Computed values

[MACE-MPA-0 (machine-learned potential)] AgCoCuIr (space group P3m1): bulk modulus = 151 GPa
[PET-MAD-S 1.6+D3(BJ) (machine-learned potential)] Al2BiO6Sc (space group R3), uniaxial strain ∥ [1-100]: +0.8%: energy relative to the unstrained cell = 0.613 meV/atom, uniaxial stress, positive in tension = 2.356 GPa
[DFT-LDA] MoNbS2Se2, isolated sheet: work function = 6.05 eV
[DFT-LDA] HfN2W (space group P-6m2): volume = 10.4 Å³ per atom
[revPBE] Ba2GaO6Ta (space group P4/mmm) (remark: doubtful: it includes the strain energy of another functional's geometry): formation energy = -2.62 eV per atom
[r2SCAN+SOC] N7Nb6Ta (space group R-3), under 9 GPa: density of states within about 0.4 eV of the Fermi level = 0.388 states/eV per atom
[r2SCAN+rVV10] AsCoCr (space group P4/nmm), biaxially strained by +4.5% in the (001) plane: density of states within about 0.2 eV of the Fermi level = 0.581 states/eV per atom, spin polarisation near the Fermi level = 9.59 %, largest spin moment on one atom = 3.020 μB
[rev-vdW-DF2] Hf2PtSn2Te10 (space group P3m1): density = 7.569 g/cm³, mean distance to the nearest neighbour = 2.889 Å, lattice constant a = 4.060 Å, lattice constant c = 31.74 Å, mean distance from the Te site to its 3 nearest neighbours = 2.892 Å